vdW-DF-cx predicts that monoclinic C4Nb2Ti3 (space group C2/m, #12) has a calculated energy gap of 0.0 eV. DFT-HSE06 gives tetragonal CuIrO4 (space group I41md, #109) a calculated energy gap of 0.0 eV. DFT-PBEsol predicts that hexagonal AuHfZn4 (space group P6/mmm, #191) (-1.6% [0001] uniaxial strain) has a calculated energy gap of 0.0 eV. DFT-HSE06 gives orthorhombic LuO3Y (space group Pnma, #62) (biaxially strained by -1.5% in the (100) plane) a calculated energy gap of 6.3 eV. HSE06+D3(BJ) predicts that monoclinic Te6TiVZr (space group Cm, #8) (remark: not the ground state) has a calculated energy gap of 0.0 eV. DFT (LDA) gives tetragonal MgRh4TiZn2 (space group P4/mmm, #123) a calculated energy gap of 0.0 eV. r2SCANh gives triclinic ordered AuN2Te0.5Se0.5 (space group P-1, #2) (P-1-type order, 67% pairs of dissimilar atoms) a calculated energy gap of 1.7 eV. DFT-r2SCAN predicts that CoPt4Ge3 (space group I4/mmm) has a calculated energy gap of 0.0 eV.